First-principles data

Task: estimate the HSE06 result for La4Al2O (I4/mmm).
Answer: D(E) averaged from about 0.2 eV below to about 0.2 eV above E_F 0.512 states/eV per atom, G_H 26.28 GPa, Hill-averaged Young's modulus 68.12 GPa, c11 116.5 GPa, c12 38.06 GPa and c13 33.57 GPa

Task: estimate the LDA result for AgAu3In3Pd2 (P-62m) (external pressure of 5 GPa).
Answer: D(E) averaged from about 0.2 eV below to about 0.2 eV above E_F 0.329 states/eV per atom

Q: What does PBEsol give for WMo6 (C2/m) (+1.6% biaxial strain in the (001) plane, other dimensions held)?
A: The D(E) averaged from about 0.2 eV below to about 0.2 eV above E_F is 0.636 states/eV per atom, the E_strained − E_unstrained is 14.73 meV/atom and the average in-plane stress (tensile positive) is 9.627 GPa.

Task: estimate the SCAN result for IrLiSn2 (Cmcm).
Answer: D(E) averaged from about 0.2 eV below to about 0.2 eV above E_F 0.348 states/eV per atom